First-principles data

1. HgAg2SiSeS3 (space group Pc): r²SCANh (remark: without LO-TO splitting) highest optical phonon frequency at Γ 511 cm⁻¹
2. K2P2S6 (space group Immm): r²SCAN+rVV10 average volume per atom 25 A^3/atom
3. BaZnCO3F2 (space group P63/m): r2SCAN lattice contribution to the thermal conductivity at 300 K, maximized over direction (Boltzmann equation, r2SCAN functional) 1.98 W/(m K)
4. Lu2Sn2O7 (space group Fd-3m), (110) surface: r2SCAN surface energy per unit area 2.0 J/m2
5. PtPb2 (space group Fm-3m): r2SCAN mass density 13.13 g/cm^3, ΔE vs. competing phases 8 meV per atom, crystal binding energy relative to isolated atoms 4.00 eV atom⁻¹, DOS at the Fermi level 0.45 per eV per atom
6. HgMg4S5 (space group Cmc21): r²SCANh average volume per atom 23 A^3/atom
7. Rb2C2O4 (space group Pbam): HSE06 calculated Eg 4.7 eV
8. Pr2O2S (space group P-3m1): HSE06 (remark: with a line 71% as strong at 108 cm⁻¹) wavenumber of the strongest Raman band above 50 cm⁻¹ at the HSE06 level 399 cm⁻¹
9. Ga2Ag2TeS3 (space group C2): r²SCAN+rVV10 average volume per atom 23 A^3/atom
10. Mn3FeS6 (space group R-3): r2SCAN net spin moment 0.7 μ_B/atom
11. Bi10Ca2O17 (space group P1): r²SCAN+rVV10 heat of formation -1.6 eV atom⁻¹
12. ZnCu2SiSeS3 (space group P1): DD-r²SCANH with spin-orbit coupling energy by which the lowest direct gap exceeds the band gap with the DD-r2SCANH functional 0.00 eV
13. GaAgS2 (space group I-42d), temperature: 300: Boltzmann equation in PET-MAD, on a structure that the potential relaxed and DFT didn't mean phonon thermal conductivity κph at 300 K from the Peierls-Boltzmann equation with a learned interatomic potential 0.992 W/(m K), MLIP-BTE lattice thermal conductivity κL in the best-conducting direction at 300 K 1.05 W/(m K), smallest principal value of the MLIP-based BTE lattice thermal conductivity tensor at 300 K 0.88 W/(m K), max/min LTC anisotropy at 300 K (MLIP-BTE) 1.18, mean lattice contribution to the thermal conductivity at 300 K with all elements monoisotopic (Boltzmann equation, machine-learnt potential) 1.00 W/(m K), phonon ⟨Γ/ω⟩ at 300 K (MLIP, BTE) 4.06 %; vs measured: thermal conductivity 0.015 W/(cm K), or 1.5 W/(m K) (chalcopyrite)
14. Ti4CN3 (space group Pm-3m): r2SCAN modulus of rigidity (G) 211 GPa, Young modulus 509 GPa
15. perovskite NaSbO3 (space group Pnma): a photodiode's simulation (drift-diffusion, with HSE06's gap and AMSET on r²SCAN's bands) photodiode 3 dB bandwidth 8.70 GHz, product of 3 dB bandwidth and QE 8.70 GHz, saturation photocurrent density 858.8 A/cm², QE at 193 nm 100 %
16. InCuSiS4 (space group I-4), temperature: 300, mass of: Cu, mass: 107.9: Boltzmann equation in r²SCAN+rVV10, with Cu's mass set to 107.9 Tr(κph)/3 at T = 300 K from the phonon Boltzmann equation at the r2SCAN level, with one atomic species assigned a different mass 5.90 W/(m K), largest principal value of the r2SCAN BTE lattice thermal conductivity tensor at 300 K with the mass of one element artificially altered 7.12 W/(m K), smallest principal component of the lattice thermal conductivity tensor at 300 K from the Boltzmann transport equation with r²SCAN and a modified mass for one element 5.29 W/(m K), κ_lat anisotropy ratio (max/min) at 300 K from the r2SCAN phonon BTE with mass substitution on a single element 1.34, mean phonon thermal conductivity of the isotopically pure crystal at 300 K from the Boltzmann transport equation in r2SCAN, with the mass of one element altered 5.96 W/(m K), average phonon linewidth-to-frequency ratio at 300 K from the r2SCAN Boltzmann transport equation with the mass of one element modified 1.80 %